Simulation summary

| Compound | Space group | Case | Method | Remark | Result |
|---|---|---|---|---|---|
| tetragonal GeO2 | - | substitutional yttrium on the germanium site (Y_Ge), energetically preferred configuration in each charge state | HSE06 hybrid DFT | the supercell may bias an open shell's anisotropy; not checked against measurements | change in defect formation energy at -1.5% volumetric strain under hydrostatic deformation, charge state 0 386 meV; change in defect formation energy at +1.5% volumetric strain under hydrostatic deformation, charge state 0 -376 meV; change in defect formation energy at -2% biaxial strain in the (001) plane for charge state 0 564 meV; change in defect formation energy at +2% biaxial strain in the (001) plane for charge state 0 -473 meV; ΔE_f (q = 0) at -1% strain under uniaxial stress along [100] 69 meV; ΔE_f (q = 0) at +1% strain under uniaxial stress along [100] -75 meV |
| 4H-SiC | P63mc | interstitial C next to interstitial H, in its lowest form at each charge | HSE06 hybrid DFT | not checked against measurements | change in defect formation energy at -1.5% volumetric strain under hydrostatic deformation, charge state 0 315 meV; change in defect formation energy at +1.5% volumetric strain under hydrostatic deformation, charge state 0 -306 meV; change in defect formation energy at -2% biaxial strain in the (001) plane for charge state 0 828 meV; change in defect formation energy at +2% biaxial strain in the (001) plane for charge state 0 -773 meV; formation energy at -1% strain under [100] uniaxial stress relative to the unstrained crystal, charge state 0, energetically most favourable orientation 47 meV; formation energy at +1% strain under [100] uniaxial stress relative to the unstrained crystal, charge state 0, energetically most favourable orientation -213 meV |
| c-In2O3 | - | substitutional osmium on the indium site (Os_In), energetically preferred configuration in each charge state | HSE06 hybrid DFT | the supercell may bias an open shell's anisotropy; not checked against measurements | shift of the defect formation energy on -1.5% hydrostatic volume change, q = +2, Fermi level pinned at the valence band maximum -52 meV; shift of the defect formation energy on +1.5% hydrostatic volume change, q = +2, Fermi level pinned at the valence band maximum 48 meV; E_f(ε) − E_f(0) for charge state q = +2 with E_F at the VBM, biaxial strain ε = -2% in the (001) plane, most favorable orientation -2 meV; E_f(ε) − E_f(0) for charge state q = +2 with E_F at the VBM, biaxial strain ε = +2% in the (001) plane, most favorable orientation 121 meV; strain-induced shift in formation energy for the lowest-energy defect orientation, uniaxial stress along [110], -1% strain, q = +2, E_F = E_VBM -18 meV; strain-induced shift in formation energy for the lowest-energy defect orientation, uniaxial stress along [110], +1% strain, q = +2, E_F = E_VBM -1 meV |
| wurtzite BeO | - | vacancy–hydrogen defect pair (V_O–H_i), energetically preferred configuration in each charge state | HSE06 hybrid DFT | not checked against measurements | shift of the defect formation energy on -1.5% hydrostatic volume change, q = -3, Fermi level pinned at the valence band maximum 334 meV; shift of the defect formation energy on +1.5% hydrostatic volume change, q = -3, Fermi level pinned at the valence band maximum -336 meV; formation energy at -2% (001) biaxial strain relative to the unstrained crystal, charge state -3, Fermi level at the valence band maximum 292 meV; formation energy at +2% (001) biaxial strain relative to the unstrained crystal, charge state -3, Fermi level at the valence band maximum -723 meV; strain-induced shift in formation energy for the lowest-energy defect orientation, uniaxial stress along [100], -1% strain, q = -3, E_F = E_VBM 13 meV; strain-induced shift in formation energy for the lowest-energy defect orientation, uniaxial stress along [100], +1% strain, q = -3, E_F = E_VBM -183 meV |
| beta-Si3N4 | P63/m | boron–oxygen defect pair (B_Si–O_N), energetically preferred configuration in each charge state | HSE06 hybrid DFT | the pair may not be bound; not checked against measurements | shift of the defect formation energy on -1.5% hydrostatic volume change, q = -2, Fermi level pinned at the valence band maximum -125 meV; shift of the defect formation energy on +1.5% hydrostatic volume change, q = -2, Fermi level pinned at the valence band maximum 111 meV; formation energy at -2% (001) biaxial strain relative to the unstrained crystal, charge state -2, Fermi level at the valence band maximum -654 meV; formation energy at +2% (001) biaxial strain relative to the unstrained crystal, charge state -2, Fermi level at the valence band maximum 502 meV; strain-induced shift in formation energy for the lowest-energy defect orientation, uniaxial stress along [100], -1% strain, q = -2, E_F = E_VBM -120 meV; strain-induced shift in formation energy for the lowest-energy defect orientation, uniaxial stress along [100], +1% strain, q = -2, E_F = E_VBM 62 meV |
| diamond (C) | - | monovacancy (V_C), energetically preferred configuration in each charge state | HSE06 hybrid DFT | the spin is unsure | change in defect formation energy at -1.5% volumetric strain under hydrostatic deformation, charge state 0 29 meV; change in defect formation energy at +1.5% volumetric strain under hydrostatic deformation, charge state 0 -41 meV; strain-induced change in formation energy of the defect in charge state 0, most favourable orientation, (001) biaxial strain of -2% -126 meV; strain-induced change in formation energy of the defect in charge state 0, most favourable orientation, (001) biaxial strain of +2% -278 meV; formation energy at -1% strain under [110] uniaxial stress relative to the unstrained crystal, charge state 0, energetically most favourable orientation -15 meV; formation energy at +1% strain under [110] uniaxial stress relative to the unstrained crystal, charge state 0, energetically most favourable orientation -63 meV |
| zircon-type ZrSiO4 | - | hydrogen in an interstitial position (H_i), energetically preferred configuration in each charge state | HSE06 hybrid DFT | not checked against measurements | shift of the defect formation energy on -1.5% hydrostatic volume change, q = +1, Fermi level pinned at the valence band maximum 39 meV; shift of the defect formation energy on +1.5% hydrostatic volume change, q = +1, Fermi level pinned at the valence band maximum -39 meV; formation energy at -2% (001) biaxial strain relative to the unstrained crystal, charge state +1, Fermi level at the valence band maximum 75 meV; formation energy at +2% (001) biaxial strain relative to the unstrained crystal, charge state +1, Fermi level at the valence band maximum -58 meV; strain-induced shift in formation energy for the lowest-energy defect orientation, uniaxial stress along [100], -1% strain, q = +1, E_F = E_VBM -15 meV; strain-induced shift in formation energy for the lowest-energy defect orientation, uniaxial stress along [100], +1% strain, q = +1, E_F = E_VBM -50 meV |
| AlN | - | boron–hydrogen defect pair (B_Al–H_i), energetically preferred configuration in each charge state | HSE06 hybrid DFT | not checked against measurements | shift of the defect formation energy on -1.5% hydrostatic volume change, q = -1, Fermi level pinned at the valence band maximum -40 meV; shift of the defect formation energy on +1.5% hydrostatic volume change, q = -1, Fermi level pinned at the valence band maximum 34 meV; formation energy at -2% (001) biaxial strain relative to the unstrained crystal, charge state -1, Fermi level at the valence band maximum 126 meV; formation energy at +2% (001) biaxial strain relative to the unstrained crystal, charge state -1, Fermi level at the valence band maximum -200 meV; strain-induced shift in formation energy for the lowest-energy defect orientation, uniaxial stress along [100], -1% strain, q = -1, E_F = E_VBM -34 meV; strain-induced shift in formation energy for the lowest-energy defect orientation, uniaxial stress along [100], +1% strain, q = -1, E_F = E_VBM -66 meV |
| diamond cubic Si | Fd-3m | interstitial C next to interstitial H, in its lowest form at each charge | HSE06 hybrid DFT | - | shift of the defect formation energy on -1.5% hydrostatic volume change, q = +1, Fermi level pinned at the valence band maximum 101 meV; shift of the defect formation energy on +1.5% hydrostatic volume change, q = +1, Fermi level pinned at the valence band maximum -98 meV; E_f(ε) − E_f(0) for charge state q = +1 with E_F at the VBM, biaxial strain ε = -2% in the (001) plane, most favorable orientation -56 meV; E_f(ε) − E_f(0) for charge state q = +1 with E_F at the VBM, biaxial strain ε = +2% in the (001) plane, most favorable orientation -160 meV; strain-induced shift in formation energy for the lowest-energy defect orientation, uniaxial stress along [110], -1% strain, q = +1, E_F = E_VBM -12 meV; strain-induced shift in formation energy for the lowest-energy defect orientation, uniaxial stress along [110], +1% strain, q = +1, E_F = E_VBM -49 meV |
| zinc-blende SiGe | F-43m | substitutional nitrogen on the silicon site (N_Si), ordered phase of the alloy, minimum-energy defect configuration at each q | HSE06 hybrid DFT | the same atoms are lower as another defect; not checked against measurements | shift of the defect formation energy on -1.5% hydrostatic volume change, q = -1, Fermi level pinned at the valence band maximum -149 meV; shift of the defect formation energy on +1.5% hydrostatic volume change, q = -1, Fermi level pinned at the valence band maximum 137 meV; E_f(ε) − E_f(0) for charge state q = -1 with E_F at the VBM, biaxial strain ε = -2% in the (001) plane, most favorable orientation -401 meV; E_f(ε) − E_f(0) for charge state q = -1 with E_F at the VBM, biaxial strain ε = +2% in the (001) plane, most favorable orientation 26 meV; strain-induced shift in formation energy for the lowest-energy defect orientation, uniaxial stress along [110], -1% strain, q = -1, E_F = E_VBM -203 meV; strain-induced shift in formation energy for the lowest-energy defect orientation, uniaxial stress along [110], +1% strain, q = -1, E_F = E_VBM -59 meV |
| alpha-quartz SiO2 | - | nitrogen–copper defect pair (N_O–Cu_i), energetically preferred configuration in each charge state | HSE06 hybrid DFT | not checked against measurements | change in defect formation energy at -1.5% volumetric strain under hydrostatic deformation, charge state 0 55 meV; change in defect formation energy at +1.5% volumetric strain under hydrostatic deformation, charge state 0 -53 meV; change in defect formation energy at -2% biaxial strain in the (001) plane for charge state 0 166 meV; change in defect formation energy at +2% biaxial strain in the (001) plane for charge state 0 -149 meV; formation energy at -1% strain under [100] uniaxial stress relative to the unstrained crystal, charge state 0, energetically most favourable orientation 35 meV; formation energy at +1% strain under [100] uniaxial stress relative to the unstrained crystal, charge state 0, energetically most favourable orientation -40 meV |
| alpha-Al2O3 | - | nitrogen–hydrogen defect pair (N_O–H_i), energetically preferred configuration in each charge state | HSE06 hybrid DFT | the pair may not be bound; not checked against measurements | shift of the defect formation energy on -1.5% hydrostatic volume change, q = -2, Fermi level pinned at the valence band maximum 224 meV; shift of the defect formation energy on +1.5% hydrostatic volume change, q = -2, Fermi level pinned at the valence band maximum -224 meV; formation energy at -2% (001) biaxial strain relative to the unstrained crystal, charge state -2, Fermi level at the valence band maximum 682 meV; formation energy at +2% (001) biaxial strain relative to the unstrained crystal, charge state -2, Fermi level at the valence band maximum -1092 meV; strain-induced shift in formation energy for the lowest-energy defect orientation, uniaxial stress along [100], -1% strain, q = -2, E_F = E_VBM 90 meV; strain-induced shift in formation energy for the lowest-energy defect orientation, uniaxial stress along [100], +1% strain, q = -2, E_F = E_VBM -218 meV |